Simulation summary

LaRe2P2 (I4/mmm, tetragonal) was studied in DFT-PBE, where its formation energy equals -0.65 eV/atom.
Cs2AuI (R-3m, rhombohedral) was studied in DFT-HSE06, where its volume equals 54.9 Å³/atom.